DFT results

We ran DFT-PBE on MAX-phase Mo₂GaC and found that its average volume per atom is 13.4 Å3/atom. We ran VASP (PBEsol, Makov-Payne) on threefold-coordinated oxygen vacancy adjacent to Al in polar HfO₂ at Δμ(O) = −3 eV and found that its first-electron lattice relaxation energy E_rel is 1.03 eV, its U_eff is 0.172 eV and its binding energy E_bind is 1.19 eV. When W₂MoC₃ (#194) is calculated with DFT (r2SCAN), the theoretical density is 13.24 g/cm3, the energy relative to the most stable decomposition products is 85 meV atom⁻¹, the crystal binding energy relative to isolated atoms is 7.49 eV/atom and the DOS(EF) is 0.24 per eV per atom. When Pt2GeTe (P3m1) is calculated with DFT (r2SCAN), the average volume per atom is 21.8 Å3/atom. When Sr₂HgBr₆ (#148) is calculated with rev-vdW-DF2, the average volume per atom is 34.0 Å3/atom. When Cs₂Li₂TiO₄ (#72) is calculated with DFT (r2SCAN), the average volume per atom is 16.5 Å3/atom. When NaNbMoO6 (Ima2) is calculated with r²SCAN+U, the theoretical density is 3.64 g/cm3 and the energy relative to the most stable decomposition products is 53 meV atom⁻¹. We ran DFT-PBE on Y₂Hf₄Mo₉Re₃(0001) (#164) and found that its surface energy is 2.05 J m-2. We ran our DFT code (LDA, rigid bands) on the H–Ge₂–F film (ε = −2.5%, ps = 6×10¹² cm⁻²) and found that its Stark-induced change in the band gap is -36 meV. When the (100) facet of ThO(TeO₃) (#14) is calculated with HSE06, with the vacuum from r²SCAN+rVV10, the HSE06-calculated ionization energy (IE) is 6.46 eV and the depth of the HSE06 conduction band edge below the vacuum level at the most stable surface is 1.22 eV. When the OV⁰ defect with two cap-site Ge atoms in cubic SiC strained by (+1.5%, +1.5%, −1.5%) is calculated with ΔSCF r²SCAN with transition dipole from the orbitals, the excited-state radiative lifetime is 41.8 ns. We ran RPBE on Er₂NiSb₂(10-14) (#160) and found that its energy of carbon adsorption with the revised Perdew–Burke–Ernzerhof (RPBE) functional is 3.13 eV, its RPBE-calculated adsorption energy E_ads for CH₃ is 0.70 eV and its C adsorption energy minus CH₃ adsorption energy (RPBE) is 2.43 eV. We ran VASP (RPBE) on Cu₃Pd-covered copper (111) strained by +2% and held at 400 °C under 100 Pa (remark: counted from water less hydrogen) and found that its ΔE_O is 1.16 eV. We ran our DFT code (r²SCAN) on ⅔ H + ⅓ CH3 on diamond (111) at +3% strain and found that its IP is 3.29 eV and its χ is -0.903 eV. We ran DFT (r2SCAN) on AgAlGeSe₄ (#82) and found that its electronic part of the relative permittivity at the r²SCAN level is 6.61. We ran r²SCAN+rVV10 on Cs₂S₂O₃·H₂O (#12) and found that its formation energy from the elements is -1.54 eV/atom. When cubic Laves phase YPt₂ is calculated with DFT-PBE, the theoretical density is 13.97 g/cm3, the energy relative to the most stable decomposition products is -3 meV atom⁻¹, the crystal binding energy relative to isolated atoms is 6.18 eV/atom and the DOS(EF) is 0.54 per eV per atom. We ran r²SCAN+U ΔSCF, scaled to measurement on Sr3PO4N (P63mc) and found that its predicted lowest 4f → 5d excitation energy of Eu²⁺ is 2.49 eV. We ran VASP (PBEsol with hybrid band edges) on MoSe₂ (dopant: Nb, doping density: 10^20.7/cm³, growth: 1100 °C at anion share 0.6) and found that its log₁₀ of the hole density in cm⁻³ is 20.70, its acceptor level above the valence band maximum is 0.147 eV and its chemical potential excess over saturation is -0.0432 eV. When CsLa₂Pa₂As₅ (#166) is calculated with DFT-PBE, the average volume per atom is 30.0 Å3/atom. We ran DFT (r2SCAN) on YCu₂PbP₂ (#164) and found that its average volume per atom is 18.9 Å3/atom. We ran r²SCAN+rVV10 on PbV₂O₆ (#12) and found that its average volume per atom is 13.7 Å3/atom. When CaPtSi₃(101) (#107) is calculated with DFT (r2SCAN), the surface energy is 1.08 J m-2. We ran r²SCAN+rVV10, with faces that PET-OMat relaxed and DFT didn't on EuMg₂Sb₂ (#164) (face: (0 0 1)) and found that its nanoparticle formation energy at a size of 5 nm, from slabs relaxed only with a machine-learned interatomic potential is -0.806 eV/atom. We ran DFT (r2SCAN) on MnP-type MoAs (#62) and found that its average volume per atom is 16.3 Å3/atom. We ran DD-r²SCANH with spin-orbit coupling on scheelite-type CaMoO4 (I41/a) and found that its minimum direct energy gap less the fundamental gap with the dielectric-dependent hybrid DD-r²SCANH is 0.00 eV. We ran DFT (r2SCAN) on MgNiAs (#62) and found that its average volume per atom is 14.9 Å3/atom. We ran r²SCAN+rVV10 on WP₂(010) (#36) and found that its E_vac − EF is 5.01 eV. When InOI(001) (#59) is calculated with r²SCAN+rVV10, the surface energy is 0.13 J m-2. When Tl knocked out of GaSb is calculated with our DFT code (PBE, frozen lattice), the threshold displacement energy (TDE) is 7.15 eV, the minimum electron energy for atomic displacement is 459 keV, the Frenkel-pair formation energy EFP is 5.14 eV and the recombination barrier is 2.01 eV. When Na3AlF6 (P21/c) is calculated with PET-MAD corrected by r²SCAN, by classical dynamics (remark: an upper limit), the log₁₀ of the sodium self-diffusion coefficient (or its upper limit) from molecular dynamics with a DFT-corrected interatomic potential at 600 K with 2% of Na sites vacant is -7.25 cm²/s and the logarithm of the sodium ion conductivity (or its upper limit) at 600 K with 2% vacancies on the sodium sublattice is -2.13 log₁₀ of S/cm. We ran HSE (25% exact exchange in Si, 33% in Ge) defect energies with mass action on silicon (dopant: gallium, concentration: 10^17.15 atoms/cm³, growth temperature: 600 °C) and found that its log₁₀ of the hole density in cm⁻³ is 17.10.